Simulation summary

With DFT-r2SCAN, we obtain for CaLaCu$_2$ [P6$_3$/mmc] a width of the hyperbolic region of 0.00 eV and an average imaginary part of the interband relative permittivity (800–2500 nm) of 27.